Calculated properties

Task: estimate the r2SCAN result for K2LiAlF6 (space group P-3m1).
Answer: density 3.08 g/cm^3, decomposition energy ΔE_d (compound minus competing phases) -32 meV per atom and atomisation energy per atom 4.71 eV atom⁻¹
As measured, K2LiAlF6 (high-temperature form, P3m1) has a density of 2.998 g/cm³ (single crystal, X-ray density, X-ray diffraction).

Task: estimate the r2SCAN+rVV10 result for Cs2AuOBr (space group C2221, no. 20).
Answer: density 5.93 g/cm^3, decomposition energy ΔE_d (compound minus competing phases) 87 meV per atom and atomisation energy per atom 3.25 eV atom⁻¹

Q: What does r2SCAN give for PrMgZn4 (space group F-43m)?
A: The density is 6.37 g/cm^3, the decomposition energy ΔE_d (compound minus competing phases) is 104 meV per atom and the density of states at the Fermi energy is 0.28 per eV per atom.

Task: estimate the r2SCAN result for RbEuO2 (space group R-3m).
Answer: density 6.23 g/cm^3, decomposition energy ΔE_d (compound minus competing phases) -138 meV per atom and atomisation energy per atom 4.66 eV atom⁻¹

Task: estimate the r2SCAN+rVV10 result for neodymium tin antimonide (NdSnSb2) (space group Cmcm, no. 63) (no spin).
Answer: density 6.79 g/cm^3 and density of states at the Fermi energy 0.403 per eV per atom

Q: What does PBE give for intermetallic EuIn (space group Pm-3m, no. 221)?
A: The density is 7.18 g/cm^3, the decomposition energy ΔE_d (compound minus competing phases) is -55 meV per atom, the atomisation energy per atom is 2.62 eV atom⁻¹ and the density of states at the Fermi energy is 1.11 per eV per atom.

Task: estimate the r2SCAN result for GdPdAs (space group Pnma).
Answer: density 9.54 g/cm^3, decomposition energy ΔE_d (compound minus competing phases) 7 meV per atom, atomisation energy per atom 4.93 eV atom⁻¹ and density of states at the Fermi energy 0.04 per eV per atom

Task: estimate the PBE result for sodium mercury oxide (Na2HgO2) (space group I4/mmm, no. 139).
Answer: density 5.72 g/cm^3, decomposition energy ΔE_d (compound minus competing phases) -162 meV per atom and atomisation energy per atom 2.80 eV atom⁻¹

Task: estimate the r2SCAN result for rocksalt YbO.
Answer: density 11.59 g/cm^3, atomisation energy per atom 5.62 eV atom⁻¹ and density of states at the Fermi energy 0.531 per eV per atom

Task: estimate the LDA result for NbTeSe (space group P63mc).
Answer: density 7.39 g/cm^3 and density of states at the Fermi energy 0.95 per eV per atom

Task: estimate the r2SCAN result for cesium sodium lanthanum arsenide (Cs2NaLaAs2) (space group P3m1, no. 156).
Answer: density 3.72 g/cm^3, decomposition energy ΔE_d (compound minus competing phases) 136 meV per atom, atomisation energy per atom 2.82 eV atom⁻¹ and density of states at the Fermi energy 0.04 per eV per atom

Q: What does PBE give for scandium titanium arsenide (Sc3TiAs2) (space group P4/mmm, no. 123)?
A: The density is 4.87 g/cm^3, the decomposition energy ΔE_d (compound minus competing phases) is 31 meV per atom, the atomisation energy per atom is 4.89 eV atom⁻¹ and the density of states at the Fermi energy is 1.22 per eV per atom.